DFT results

α-cristobalite SiO2(101) with 4.9 NH2 per nm², C atom (in C9H24HfN3; bonded to 2 H, N and C; one of 3 alike) of the adsorbed product of the step N-H* + Hf(NEtMe)4 → N-Hf(NEtMe)3* + HNEtMe, coverage 0.61 per nm² by r²SCAN+rVV10 (remark: one of several forms of this termination; the surface is metastable, as it has a lower form; the product may have lower forms) → C-H bond distance 1.10 Å, C-N bond distance 1.46 Å, d(C–C) 1.52 Å, z − z(top heavy atom of the adsorbate-free surface) 2.3 Å
monoclinic hafnium oxide (space group P21/c, monoclinic), interstitial Fe atom, charge +1, spin 3/2, about Ci symmetry, nucleus: Hf with 7 O at 2.08 to 2.26 Å and 1 Fe at 2.48 Å, 2.48 Å from the atom with the most spin, mean of 2 alike by r²SCAN on HSE06 geometries → net unpaired spin inside the atomic Voronoi polyhedron -0.049 electrons